First-principles data

compound; symmetry; method; remark; result
Y2PS; R-3m; r2SCAN; metallic, and in good metals electrons carry most of the heat; "Wiedemann–Franz electronic thermal conductivity at 300 K 49 W/m-K; bulk modulus divided by modulus of rigidity 1.48; longitudinal elastic wave velocity (vl) 6.23 km s⁻¹; transverse wave speed cT 3.71 km s⁻¹; average sound speed v_avg 4.11 km s⁻¹; Debye temperature 436 K; minimum lattice thermal conductivity 0.96 W/m-K"
dinickel nitride; P4/mmm; r2SCAN; metallic, and in good metals electrons carry most of the heat; "electronic contribution to the thermal conductivity (WF law, PBEsol, 300 K) 17 W/m-K; bulk modulus divided by modulus of rigidity 2.92; longitudinal elastic wave velocity (vl) 6.81 km s⁻¹; transverse wave speed cT 3.30 km s⁻¹; average sound speed v_avg 3.71 km s⁻¹; Debye temperature 525 K; minimum lattice thermal conductivity 1.7 W/m-K"
MnCu4In; P63mc; r2SCAN; metallic, and in good metals electrons carry most of the heat; "electronic contribution to the thermal conductivity (WF law, PBEsol, 300 K) 41 W/m-K; bulk modulus divided by modulus of rigidity 2.71; longitudinal elastic wave velocity (vl) 4.70 km s⁻¹; transverse wave speed cT 2.34 km s⁻¹; average sound speed v_avg 2.62 km s⁻¹; Debye temperature 326 K; minimum lattice thermal conductivity 0.91 W/m-K"
Heusler Co2NbGa; -; r2SCAN; metallic, and in good metals electrons carry most of the heat; "electronic contribution to the thermal conductivity (WF law, PBEsol, 300 K) 18 W/m-K; bulk modulus divided by modulus of rigidity 2.07; longitudinal elastic wave velocity (vl) 6.15 km s⁻¹; transverse wave speed cT 3.33 km s⁻¹; average sound speed v_avg 3.72 km s⁻¹; Debye temperature 471 K; minimum lattice thermal conductivity 1.3 W/m-K"
LaRhPt; Imma; r2SCAN; metallic, and in good metals electrons carry most of the heat; "Wiedemann–Franz electronic thermal conductivity at 300 K 18 W/m-K; bulk modulus divided by modulus of rigidity 2.94; longitudinal elastic wave velocity (vl) 4.21 km s⁻¹; transverse wave speed cT 2.04 km s⁻¹; average sound speed v_avg 2.29 km s⁻¹; Debye temperature 254 K; minimum lattice thermal conductivity 0.64 W/m-K"
Mn3B2; P4/mbm; r2SCAN; metallic, and in good metals electrons carry most of the heat; "electronic contribution to the thermal conductivity (WF law, PBEsol, 300 K) 17 W/m-K; bulk modulus divided by modulus of rigidity 1.43; longitudinal elastic wave velocity (vl) 8.27 km s⁻¹; transverse wave speed cT 4.97 km s⁻¹; average sound speed v_avg 5.50 km s⁻¹; Debye temperature 792 K; minimum lattice thermal conductivity 2.4 W/m-K"
Zr2InN; R-3m; r2SCAN; metallic, and in good metals electrons carry most of the heat; "Wiedemann–Franz electronic thermal conductivity at 300 K 24 W/m-K; bulk modulus divided by modulus of rigidity 1.80; longitudinal elastic wave velocity (vl) 5.73 km s⁻¹; transverse wave speed cT 3.23 km s⁻¹; average sound speed v_avg 3.60 km s⁻¹; Debye temperature 413 K; minimum lattice thermal conductivity 1.0 W/m-K"
Zr4InSnC2; P-6m2; r2SCAN; metallic, and in good metals electrons carry most of the heat; "Wiedemann–Franz electronic thermal conductivity at 300 K 35 W/m-K; bulk modulus divided by modulus of rigidity 1.47; longitudinal elastic wave velocity (vl) 5.96 km s⁻¹; transverse wave speed cT 3.56 km s⁻¹; average sound speed v_avg 3.94 km s⁻¹; Debye temperature 445 K; minimum lattice thermal conductivity 1.0 W/m-K"